Within ωB97X-D3(BJ), gaseous MnCp(C2Me2)(CO)⁻ (quartet, anion of: (2-butyne)(carbonyl)(cyclopentadienyl)manganese) (remark: a ground state's spin is unsure) is found to have a distance from the Mn centre to the nearest ligand C atom of 1.877 Å, a longest Mn(center)–C(ligand) distance of 2.948 Å, a C-Mn-C2Me2 angle of 106 degrees, a C–Mn–Cp bond angle of 106 degrees and a C2Me2-Mn-Cp angle of 148 degrees.